Computed values

Q: What does hybrid DFT (HSE06) give for an O atom (bonded to 2 Si at 1.63 to 1.67 Å with an angle of 141°; 3.4 Å from the defect's centre; 1.0 Å into the amorphous SiO2 from the Si0.75Ge0.25/SiO2 interface at the channel's upper face) at a Si dangling bond (backed by two Si and one Ge) (charge 0; spin moment 1 μB; 0.5 Å into the Si0.75Ge0.25 from the Si0.75Ge0.25/SiO2 interface at the channel's upper face) in a stack of HfO$_2$/SiO$_2$ on Si$_{0.75}$Ge$_{0.25}$(001) pseudomorphically strained to Si (remark: one small model of the interface; the alloy is an ordered stand-in)?
A: The IAO partial charge on O in the ground state is -0.90 e.

Task: estimate the hybrid DFT (HSE06) result for an O atom (bonded to 2 Si at 1.64 to 1.71 Å and 1 La at 2.67 Å; at the SiO2/HfO2 interface nearest the channel's upper face) in a stack of La-doped HfO$_2$/SiO$_2$ bilayer on the Si(001) substrate (remark: one small model of the interface).
Answer: IAO partial charge on O in the ground state -0.88 e

Q: What does hybrid DFT (HSE06) give for an O atom (bonded to 2 Si at 1.64 to 1.65 Å with an angle of 127°; 6.1 Å into the amorphous SiO2 from the interface) in a stack of nitrided SiO$_2$ layer on (110)-oriented Si (remark: one small model of the interface)?
A: The IAO partial charge on O in the ground state is -0.93 e.

Q: What does hybrid DFT (HSE06) give for an O atom (bonded to 1 H at 0.99 Å and 2 Si at 1.74 to 1.88 Å; bonded to the added H; 1.1 Å into the amorphous SiO2 from the interface) at interstitial H (charge +1; 1.3 Å into the amorphous SiO2 from the interface) in a stack of SiO$_2$ on the (110) surface of Si$_{0.75}$Ge$_{0.25}$ constrained in plane to the silicon lattice (remark: one small model of the interface)?
A: The IAO partial charge on O in the ground state is -0.74 e.

Q: What does hybrid DFT (HSE06) give for an O atom (bonded to 2 Si at 1.63 Å with an angle of 130°; 0.1 Å into the amorphous ZrO2 from the interface) in a stack of ZrO$_2$ on SiO$_2$ (both amorphous) (remark: one small model of the interface)?
A: The IAO partial charge on O in the ground state is -0.94 e.

Q: What does hybrid DFT (HSE06) give for an O atom (bonded to 2 Si at 1.63 to 1.66 Å with an angle of 121°; 1.0 Å into the amorphous Si3N4 from the interface) in a stack of Si$_3$N$_4$ with an overlayer of SiO$_2$ (remark: one small model of the interface)?
A: The IAO partial charge on O in the ground state is -0.90 e.

Task: estimate the hybrid DFT (HSE06) result for an O atom (bonded to 2 Si at 1.66 to 1.69 Å and 1 Zr at 2.49 Å; 0.6 Å into the amorphous SiO2 from the SiO2/ZrO2 interface nearest the channel's lower face) in a stack of ZrO$_2$/SiO$_2$/Si(001) (remark: one small model of the interface).
Answer: IAO partial charge on O in the ground state -0.92 e

Task: estimate the hybrid DFT (HSE06) result for an O atom (bonded to 1 C at 1.39 Å and 1 Si at 1.64 Å with an angle of 104°; bonded to the added C; 2.0 Å into the amorphous SiO2 from the interface at the C face (000-1) of 4H-SiC) at interstitial C (charge -1; spin moment 1 μB; 1.8 Å into the amorphous SiO2 from the interface at the C face (000-1) of 4H-SiC) in a stack of SiO$_2$/4H-SiC stack with (0001) and (000-1) interfaces (remark: one small model of the interface).
Answer: IAO partial charge on O in the ground state -0.59 e

Q: What does hybrid DFT (HSE06) give for an O atom (bonded to 1 H at 0.97 Å, 1 Zr at 2.13 Å and 1 Hf at 2.18 Å; bonded to the added H; 1.1 Å into the orthorhombic Hf0.5Zr0.5O2 from the interface) at interstitial H (charge +1; 0.4 Å into the orthorhombic Hf0.5Zr0.5O2 from the interface) in a stack of orthorhombic Hf$_{0.5}$Zr$_{0.5}$O$_2$(100)/amorphous SiO$_2$ stack (remark: one small model of the interface; the alloy is an ordered stand-in)?
A: The IAO partial charge on O in the ground state is -0.79 e.

Task: estimate the hybrid DFT (HSE06) result for an O atom (bonded to 1 Hf at 2.02 Å and 2 In at 2.08 to 2.19 Å; 0.3 Å into the amorphous HfO2 from the interface) in a stack of HfO2 on In-terminated InP(001) (remark: one small model of the interface).
Answer: IAO partial charge on O in the ground state -0.80 e

Q: What does hybrid DFT (HSE06) give for an O atom (bonded to 1 Sn at 2.06 Å, 1 Zn at 2.22 Å and 2 In at 2.25 to 2.40 Å; bonded to the added Sn; 4.5 Å into the amorphous In3GaZn2O8 from the interface) at Sn on In's site with added H (charge +2; 4.4 Å into the amorphous In3GaZn2O8 from the interface) in a stack of amorphous HfO2 on amorphous In3GaZn2O8 (remark: one small model of the interface)?
A: The IAO partial charge on O in the ground state is -0.93 e.

Q: What does hybrid DFT (HSE06) give for an O atom (bonded to 2 Si at 1.62 to 1.68 Å with an angle of 117°; 3.1 Å from the defect's centre; 0.4 Å into the amorphous SiO2 from the interface) at a Ge dangling bond (backed by two Si and one Ge) (charge 0; spin moment 1 μB; 1.4 Å into the Si0.5Ge0.5 from the interface) in a stack of SiO$_2$/relaxed Si$_{0.5}$Ge$_{0.5}$(001) (remark: one small model of the interface; the alloy is an ordered stand-in)?
A: The IAO partial charge on O in the ground state is -0.90 e.